PBEsol run on a single Ag adatom on Mo(211) (remark: the same calculation in r2SCAN+rVV10 missed its lab check on metal adatoms) finished: adsorption energy from the free atom (negative if bound) = -3.384 eV